DFT results

In2SnBi [P4mm] by r2SCAN+rVV10 → real part of the dielectric constant at a wavelength of 633 nm -35, absorptive part ε2 of the complex permittivity for 633 nm light 27
Li6Co2O7 [P-1] by r2SCAN+U → electron effective mass m* along a direction tilted 6° from the reciprocal axis b* 1.3 m_0, conduction-band effective mass 20° off the bc-plane normal 7.2 m_0, me* at 11° from c 18 m_0